When a substitutional Sn atom next to C in an interstitial position (Sn(Si)–C(i)) in diamond cubic silicon in Fd-3m (total magnetization (μB): 1 for q = +1, 0 for q = 0) is calculated with DFT-HSE06 (remark: such values missed their lab check), the photoluminescence linewidth at 0 K for recombination of a conduction-band electron with the defect in charge state +1 is 0.13 eV and the emission FWHM at 0 K for hole capture in charge state 0 is 0.13 eV.
When C in an interstitial position (C(i)) in monoclinic zirconia in P21/c (total magnetization (μB): 1 for q = +1, 0 for q = 0) is calculated with HISS (remark: one charge is never the lowest (negative U); the host also self-traps holes; such values missed their lab check), the emission FWHM at 0 K for hole capture in charge state 0 is 0.67 eV.